Task: estimate the r²SCAN result for a (211)-oriented TiW7 surface (Im-3m) (a half-occupied layer of W termination above TiW3).
Answer: tensile surface stress averaged over directions 3.4 N/m

Task: estimate the r²SCAN result for a (110)-oriented C15b Laves phase CaMgNi4 surface (a half-occupied layer of Ni termination above CaMgNi2).
Answer: tensile surface stress averaged over directions 1.2 N/m